Simulation summary

When Na2Al2Si2Te2Se5S in P1 is calculated with r2SCAN+rVV10, the rigidity modulus is 11 GPa and the tensile modulus is 28 GPa.
We ran DFT-r2SCAN on LuReC2 in P63/mmc, #194 and found that its rigidity modulus is 181 GPa and its tensile modulus is 444 GPa.
We ran DFT-r2SCAN on SrY2Zr6N9 in P-3m1 and found that its rigidity modulus is 150 GPa and its tensile modulus is 364 GPa.
When CsSc16Te20 in P-6m2, #187 is calculated with r2SCAN+rVV10, the rigidity modulus is 12 GPa and the tensile modulus is 31 GPa.
We ran r2SCAN+D4 on Sb2Po3 in C2/m, #12 and found that its rigidity modulus is 17 GPa and its tensile modulus is 43 GPa.
When Ta6PdBi in Cmcm, #63 is calculated with DFT-PBEsol, the rigidity modulus is 40 GPa and the tensile modulus is 110 GPa.
We ran DFT-r2SCAN on Nd3Y4Pt3 in P63mc, #186 and found that its rigidity modulus is 18 GPa and its tensile modulus is 49 GPa.
We ran DFT-r2SCAN on ordered Cd0.4Zn0.6Se0.6S0.4 in P21, #4 and found that its rigidity modulus is 24 GPa and its tensile modulus is 64 GPa.
We ran DFT-r2SCAN on ordered Hf1.5Ti0.5ON2 in Ibca, #73 and found that its rigidity modulus is 111 GPa and its tensile modulus is 285 GPa.
We ran r2SCAN+rVV10 on Rb2Ta3Ru8In2Sn5 in P4/mmm and found that its rigidity modulus is 74 GPa and its tensile modulus is 184 GPa.
We ran r2SCAN+rVV10 on InSb2Te4 in R-3m, #166 and found that its rigidity modulus is 14 GPa and its tensile modulus is 38 GPa.
When LiCuP2N4 in I-4 is calculated with DFT-r2SCAN, the rigidity modulus is 113 GPa and the tensile modulus is 282 GPa.
When copper aluminium ditelluride in Pna21, #33 is calculated with DFT-r2SCAN, the rigidity modulus is 27 GPa and the tensile modulus is 69 GPa.
We ran DFT-r2SCAN on Mn3Pd6Pb in C2/m, #12 and found that its rigidity modulus is 54 GPa and its tensile modulus is 143 GPa.
We ran DFT-r2SCAN on Zr9C6As4 in R-3m, #166 and found that its rigidity modulus is 118 GPa and its tensile modulus is 290 GPa.
We ran DFT-r2SCAN on NdCu3Ni4O12 in Im-3, #204 and found that its rigidity modulus is 101 GPa and its tensile modulus is 263 GPa.
We ran DFT-r2SCAN on Zr2VAl3 in P63/mmc, #194 and found that its rigidity modulus is 91 GPa and its tensile modulus is 217 GPa.
When ordered Mg0.8Hg0.2S in I-4, #82 is calculated with DFT-r2SCAN, the rigidity modulus is 20 GPa and the tensile modulus is 53 GPa.
When Y11Ga20TiO48 in F222 is calculated with DFT-PBEsol, the rigidity modulus is 83 GPa and the tensile modulus is 213 GPa.
We ran DFT-r2SCAN on LiZr2Zn3 in P4332, #212 and found that its rigidity modulus is 55 GPa and its tensile modulus is 138 GPa.
We ran DFT-r2SCAN on FeRuIrGe in P4/nmm and found that its rigidity modulus is 73 GPa and its tensile modulus is 198 GPa.
When Co2Ni2Pt5 in I4/mmm, #139 is calculated with DFT-r2SCAN, the rigidity modulus is 100 GPa and the tensile modulus is 262 GPa.
When Nb7C6 in R-3m, #166 is calculated with DFT-r2SCAN, the rigidity modulus is 166 GPa and the tensile modulus is 416 GPa.
When Hg4Ge23 in Pm-3n is calculated with DFT-r2SCAN, the rigidity modulus is 48 GPa and the tensile modulus is 115 GPa.